DFT results

Q: What does r²SCAN give for Ba3MgNb2O9 in P-3m1 (at 2.5 GPa)?
A: The relative volume variation is -1.663 %.

Task: estimate the PBE+U result for orthorhombic Cr$_{2}$ZrO$_{5}$ in Cmcm.
Answer: a 3.951 Å, b 9.898 Å and unit-cell parameter c 10.21 Å

Q: What does PBE give for Cr6RuIrN2 in P4/mmm (+1% biaxial strain in the (001) plane)?
A: The a is 3.846 Å, the unit-cell parameter c is 7.575 Å, the density is 9.384 g cm⁻³, the mean nearest-neighbour distance is 2.066 Å, the minimum first-shell distance around Ir is 2.701 Å and the first-shell Ir bond distance (max.) is 2.720 Å.

Task: estimate the PBEsol result for rhombohedral ordered Mg$_{0.4}$Cd$_{0.6}$Te in R3m (-1% uniaxial strain along [0001]).
Answer: conduction-band effective mass 0.10 mₑ